Rb2ICl (space group R-3m)
functional: r2SCAN+rVV10
electron density of states mass: 0.39 m_e
effective density of conduction states at 300 K: 6.1e+18 per cm³
distance to the next conduction band: 1.89 eV
hole mass: 3.4 m_e
hole density of states mass: 6.2 m_e
effective density of valence states at 300 K: 3.9e+20 per cm³

CoP3O9 (space group Pccn, no. 56)
functional: r2SCAN+U
electron density of states mass: 20 m_e
effective density of conduction states at 300 K: 2.2e+21 per cm³
distance to the next conduction band of its spin: 0.00 eV
hole mass: 10 m_e
hole density of states mass: 11 m_e
effective density of valence states at 300 K: 9.6e+20 per cm³

Rb3KCd2H8 (space group P-3m1, no. 164)
functional: DFT (r2SCAN)
electron density of states mass: 1.1 m_e
effective density of conduction states at 300 K: 3e+19 per cm³
distance to the next conduction band: 0.35 eV
hole mass: 2.0 m_e
hole density of states mass: 2.7 m_e
effective density of valence states at 300 K: 1.1e+20 per cm³

Na2Ca3US6 (space group C2/m)
functional: DFT (r2SCAN)
electron density of states mass: 6.3 m_e
effective density of conduction states at 300 K: 3.9e+20 per cm³
distance to the next conduction band of its spin: 0.06 eV
hole mass: 12 m_e
hole density of states mass: 9.3 m_e
effective density of valence states at 300 K: 7.1e+20 per cm³

C8H9F2N3O4 (space group P21, no. 4)
functional: r2SCAN+rVV10
electron density of states mass: 15 m_e
effective density of conduction states at 300 K: 1.5e+21 per cm³
distance to the next conduction band: 0.00 eV
hole mass: 5.5 m_e
hole density of states mass: 5.6 m_e
effective density of valence states at 300 K: 3.3e+20 per cm³

ScMo2O7F (space group P2/c, no. 13)
functional: DFT (r2SCAN)
electron density of states mass: 3.0 m_e
effective density of conduction states at 300 K: 1.3e+20 per cm³
distance to the next conduction band: 0.12 eV
hole mass: 2.2 m_e
hole density of states mass: 4.4 m_e
effective density of valence states at 300 K: 2.3e+20 per cm³

La3CoAlS7 (space group P63, no. 173)
functional: DFT (r2SCAN)
electron density of states mass: 9.0 m_e
effective density of conduction states at 300 K: 6.7e+20 per cm³
distance to the next conduction band of its spin: 0.52 eV
hole mass: 6.3 m_e
hole density of states mass: 6.0 m_e
effective density of valence states at 300 K: 3.7e+20 per cm³

Ba3In2P4 (space group Pnnm, no. 58)
functional: r2SCAN+rVV10
electron density of states mass: 0.27 m_e
effective density of conduction states at 300 K: 3.5e+18 per cm³
distance to the next conduction band: 0.02 eV
hole mass: 0.49 m_e
hole density of states mass: 1.2 m_e
effective density of valence states at 300 K: 3.1e+19 per cm³

β-LAH
functional: r2SCAN+rVV10
electron density of states mass: 1.0 m_e
effective density of conduction states at 300 K: 2.7e+19 per cm³
distance to the next conduction band: 0.48 eV
hole mass: 2.7 m_e
hole density of states mass: 5.3 m_e
effective density of valence states at 300 K: 3.1e+20 per cm³

Sr8N4S (space group F-43m, no. 216)
functional: r2SCAN+rVV10
electron density of states mass: 6.5 m_e
effective density of conduction states at 300 K: 4.1e+20 per cm³
distance to the next conduction band: 0.31 eV
hole mass: 1.5 m_e
hole density of states mass: 5.0 m_e
effective density of valence states at 300 K: 2.8e+20 per cm³

Na4Tl3AgO8 (space group C2/m)
functional: DFT (r2SCAN)
electron density of states mass: 3.4 m_e
effective density of conduction states at 300 K: 1.6e+20 per cm³
distance to the next conduction band: 1.77 eV
hole mass: 2.4 m_e
hole density of states mass: 10 m_e
effective density of valence states at 300 K: 7.9e+20 per cm³

C6H8ClNO3 (space group P21/c, no. 14)
functional: r2SCAN+rVV10
electron density of states mass: 13 m_e
effective density of conduction states at 300 K: 1.2e+21 per cm³
distance to the next conduction band: 0.00 eV
hole mass: 27 m_e
hole density of states mass: 18 m_e
effective density of valence states at 300 K: 1.8e+21 per cm³

BaCe2AgS5 (space group I4/mcm, no. 140)
functional: DFT (r2SCAN)
electron density of states mass: 12 m_e
effective density of conduction states at 300 K: 1e+21 per cm³
distance to the next conduction band of its spin: 0.00 eV
distance to the conduction bottom of the other spin: 0.63 eV
hole mass: 39 m_e
hole density of states mass: 18 m_e

W2TeSe3 (space group P3m1)
functional: r2SCAN+rVV10
electron density of states mass: 1.9 m_e
effective density of conduction states at 300 K: 6.4e+19 per cm³
distance to the next conduction band: 0.49 eV
hole mass: 1.1 m_e
hole density of states mass: 1.1 m_e
effective density of valence states at 300 K: 2.7e+19 per cm³

CuSc2B4O10 (space group P21/c)
functional: DFT (r2SCAN)
electron density of states mass: 26 m_e
effective density of conduction states at 300 K: 3.3e+21 per cm³
distance to the next conduction band of its spin: 2.21 eV
hole density of states mass: 23 m_e
effective density of valence states at 300 K: 2.8e+21 per cm³
distance to the next valence band of its spin: 0.32 eV

CsTiW2O8 (space group C2/m)
functional: r2SCAN+U
electron density of states mass: 2.0 m_e
effective density of conduction states at 300 K: 6.8e+19 per cm³
distance to the next conduction band of its spin: 0.26 eV
hole mass: 24 m_e
hole density of states mass: 12 m_e
effective density of valence states at 300 K: 1.1e+21 per cm³

K2PmBiSe4 (space group P2/m)
functional: r2SCAN+rVV10
electron density of states mass: 0.69 m_e
effective density of conduction states at 300 K: 1.4e+19 per cm³
distance to the next conduction band: 0.45 eV
hole mass: 1.1 m_e
hole density of states mass: 3.3 m_e
effective density of valence states at 300 K: 1.5e+20 per cm³

Ba2UO5 (space group C2/c, no. 15)
functional: DFT (r2SCAN)
electron density of states mass: 25 m_e
effective density of conduction states at 300 K: 3.2e+21 per cm³
distance to the next conduction band: 0.00 eV
hole mass: 4.6 m_e
hole density of states mass: 10 m_e
effective density of valence states at 300 K: 8.2e+20 per cm³

Bi(AsF6)F2 (space group P21/m, no. 11)
functional: r2SCAN+rVV10
electron density of states mass: 1.0 m_e
effective density of conduction states at 300 K: 2.6e+19 per cm³
distance to the next conduction band: 0.57 eV
hole mass: 5.5 m_e
hole density of states mass: 5.9 m_e
effective density of valence states at 300 K: 3.6e+20 per cm³

NaBiNiO4 (space group Imma)
functional: r2SCAN+U
electron density of states mass: 0.53 m_e
effective density of conduction states at 300 K: 9.6e+18 per cm³
distance to the next conduction band of its spin: 1.04 eV
hole mass: 2.4 m_e
hole density of states mass: 7.7 m_e
effective density of valence states at 300 K: 5.3e+20 per cm³

PuTeCl (space group P21/m)
functional: r2SCAN+rVV10
electron density of states mass: 19 m_e
effective density of conduction states at 300 K: 2.1e+21 per cm³
distance to the next conduction band of its spin: 0.01 eV
hole mass: 1.7 m_e
hole density of states mass: 2.7 m_e
effective density of valence states at 300 K: 1.1e+20 per cm³

V4O3F9 (space group P1, no. 1)
functional: r2SCAN+U
electron density of states mass: 12 m_e
effective density of conduction states at 300 K: 1e+21 per cm³
distance to the next conduction band of its spin: 0.05 eV
distance to the conduction bottom of the other spin: 0.79 eV
hole mass: 4.3 m_e
hole density of states mass: 7.9 m_e

K6SBr2Cl2 (space group C2/m, no. 12)
functional: r2SCAN+rVV10
electron density of states mass: 0.56 m_e
effective density of conduction states at 300 K: 1.1e+19 per cm³
distance to the next conduction band: 2.17 eV
hole density of states mass: 19 m_e
effective density of valence states at 300 K: 2.1e+21 per cm³
distance to the next valence band: 0.01 eV

Ag2As2O7 (space group C2/c, no. 15)
functional: DFT (r2SCAN)
electron density of states mass: 6.7 m_e
effective density of conduction states at 300 K: 4.4e+20 per cm³
distance to the next conduction band of its spin: 0.00 eV
hole mass: 3.5 m_e
hole density of states mass: 11 m_e
effective density of valence states at 300 K: 9.2e+20 per cm³

C18H26CuN4O4 (space group P-1, no. 2)
functional: r2SCAN+rVV10
electron density of states mass: 9.7 m_e
effective density of conduction states at 300 K: 7.6e+20 per cm³
distance to the next conduction band of its spin: 1.41 eV
distance to the conduction bottom of the other spin: 1.42 eV
hole mass: 25 m_e
hole density of states mass: 9.0 m_e

Ga2PaBr6 (space group R-3, no. 148)
functional: r2SCAN+rVV10
electron density of states mass: 8.2 m_e
effective density of conduction states at 300 K: 5.9e+20 per cm³
distance to the next conduction band of its spin: 0.00 eV
distance to the conduction bottom of the other spin: 0.44 eV
hole density of states mass: 12 m_e
effective density of valence states at 300 K: 1.1e+21 per cm³

Cs2AtBr7 (space group I4/mmm, no. 139)
functional: r2SCAN+rVV10
electron density of states mass: 7.6 m_e
effective density of conduction states at 300 K: 5.3e+20 per cm³
distance to the next conduction band: 0.00 eV
hole mass: 0.29 m_e
hole density of states mass: 5.1 m_e
effective density of valence states at 300 K: 2.9e+20 per cm³

AlSiP3 (space group Pnma)
functional: DFT (r2SCAN)
electron density of states mass: 0.50 m_e
effective density of conduction states at 300 K: 8.9e+18 per cm³
distance to the next conduction band: 0.00 eV
hole mass: 0.47 m_e
hole density of states mass: 1.1 m_e
effective density of valence states at 300 K: 2.7e+19 per cm³

Na6GaP3 (space group P-1, no. 2)
functional: DFT (r2SCAN)
electron density of states mass: 0.27 m_e
effective density of conduction states at 300 K: 3.5e+18 per cm³
distance to the next conduction band: 0.16 eV
hole mass: 2.7 m_e
hole density of states mass: 5.9 m_e
effective density of valence states at 300 K: 3.6e+20 per cm³

CsRb2UF6 (space group R3, no. 146)
functional: r2SCAN+U
electron density of states mass: 0.39 m_e
effective density of conduction states at 300 K: 6.1e+18 per cm³
distance to the next conduction band of its spin: 1.89 eV
distance to the conduction bottom of the other spin: 0.06 eV
hole density of states mass: 44 m_e
effective density of valence states at 300 K: 7.3e+21 per cm³

Ce3Si6N11 (space group P4bm)
functional: DFT (r2SCAN)
electron density of states mass: 8.4 m_e
effective density of conduction states at 300 K: 6.1e+20 per cm³
distance to the next conduction band of its spin: 0.00 eV
distance to the conduction bottom of the other spin: 0.60 eV
hole density of states mass: 19 m_e
effective density of valence states at 300 K: 2.1e+21 per cm³

CdNbO3F (space group P21/m, no. 11)
functional: DFT (r2SCAN)
electron density of states mass: 2.7 m_e
effective density of conduction states at 300 K: 1.1e+20 per cm³
distance to the next conduction band: 0.11 eV
hole mass: 4.7 m_e
hole density of states mass: 12 m_e
effective density of valence states at 300 K: 9.9e+20 per cm³